When Pt<sub>5</sub>Ni intermetallic (P-62m) is calculated with HSE06 hybrid DFT, the calculated band gap is 0.00 eV.
When HfTi<sub>4</sub>MoSi<sub>4</sub> (hafnium titanium molybdenum silicide) (P4/m) is calculated with SCAN (remark: doubtful: it includes the strain energy of another functional's geometry), the ΔE<sub>mix</sub> vs. P4/m Hf<sub>5</sub>MoSi<sub>4</sub> and P4/m Ti<sub>5</sub>MoSi<sub>4</sub> is 27.05 meV atom⁻¹.
When a slab cut parallel to the (111) plane of VRu<sub>3</sub> intermetallic (about 9 Å thick, with Zn for the outermost Ru) is calculated with r2SCAN meta-GGA, the vacuum work function is 4.84 eV.
We ran r2SCAN meta-GGA on the (10-11) surface of Fe2Sb3 (R-3c) (5.2 Å film) and found that its net magnetization is 0.88 μB/atom.
We ran r2SCAN+D3(BJ) on a Zn substitutional on Ge (site 3 of 3) in triclinic CaGe<sub>2</sub>O<sub>5</sub> (1 in 8) and found that its total spin moment m<sub>s</sub> of the cell is 2 μB and its largest on-site spin moment is 0.452 μB.
We ran TASK on Cs2NaVF6 (R-3m) and found that its largest on-site spin moment is 2.001 μB.
We ran DFT-LDA on a neutral Zn-on-Ga antisite in VZn2Ga (P4/mmm) (32-atom cell) and found that its electronic DOS in a window of about ±0.4 eV centered on the Fermi energy is 0.411 states/eV per atom.
We ran r2SCAN meta-GGA on the (100) surface of Zn<sub>5</sub>S<sub>3</sub>Se<sub>2</sub> (Imm2) (7.7 Å film) and found that its specific surface energy is 0.48 J m⁻².
We ran HSE06 hybrid DFT on the (11-20) surface of CsLaTe<sub>2</sub> (cesium lanthanum telluride) (R-3m) (11.7 Å film) and found that its calculated band gap is 2.05 eV.
When NbCrB8 (C2/m) is calculated with r2SCAN meta-GGA, the theoretical density is 4.638 g/cc, the mean NN distance is 1.861 Å, the a-axis lattice constant is 5.767 Å, the b-axis length is 5.688 Å, the unit cell dimension c is 5.761 Å and the angle β between the conventional lattice vectors a and c is 118.8 degrees.
When a Cd substitutional on In (site 5 of 5) in In<sub>7</sub>GaTe<sub>8</sub> (indium gallium telluride) (C2) (1 in 14) is calculated with r2SCAN+SOC (remark: doubtful: it includes the strain energy of another functional's geometry), the ΔE<sub>sub</sub> is 0.20 eV.
We ran rev-vdW-DF2 on a neutral Bi vacancy in demicheleite-(Cl) (BiSCl) (Pnma) (24-atom cell) and found that its average outward breathing displacement of the defect's nearest neighbours is -0.514 Å and its max. displacement of host atoms is 2.264 Å.
When Sr substituting for Y in ThSi2-type YSi2 (I41/amd) (1 in 10) is calculated with rMS-RPBEl, the electronic DOS in a window of about ±0.4 eV centered on the Fermi energy is 0.416 states/eV per atom.
When Ta substituting for Ti in ZrTiMoCu (F-43m) (1 in 8) is calculated with r2SCAN meta-GGA, the electronic DOS in a window of about ±0.4 eV centered on the Fermi energy is 0.749 states/eV per atom.
We ran r2SCAN meta-GGA on the (001) surface of Au<sub>2</sub>Ag intermetallic (I4/mmm) (6.1 Å film) and found that its mean NN distance is 2.881 Å, its z<sub>max</sub> − z<sub>min</sub> of the slab's atomic positions is 4.041 Å and its minimum atomic pair distance r<sub>min</sub> is 2.881 Å.
We ran GW (G0W0 from PBE) on a sheet of H2Cd2O3 (P-3m1) (2 layers) and found that its calculated band gap is 2.19 eV.